Computed values

* amorphous InGaZnO4 (cooled at 3 K/ps), O atom (bonded to 1 In, 1 Ga and 1 Zn; 3.84 Å from the defect) at an O vacancy holding two H (charge +2; as one H on metal and a hydroxyl; the missing O was bonded to 1 In, 1 Ga and 1 Zn; nearest metals In at 2.0 Å, Ga at 2.0 Å, Zn at 2.5 Å, Zn at 2.9 Å and Ga at 2.9 Å): HSE06 on r²SCAN geometries (remark: such values missed their lab check; a learned potential made the glass) ¹⁷O NMR quadrupolar coupling parameter C_Q 4.23 MHz